We ran r2SCAN+rVV10 on the reaction Mo(CO)6 → Mo(CO)5* + CO* at a full inhibitor layer of hexafluoroacetylacetone (enol) (bound by Hhfac → C5HO2F6* + ½ H2; 2.6 per nm²), less one molecule per cell, on bare Mo(110) (1.54 nm² cell) and found that its shorter reacting Mo-C distance at the transition state is 1.94 Å, its max of the two reacting Mo-C distances at the TS is 2.63 Å and its reacting Mo–Mo distance in the transition state is 3.17 Å.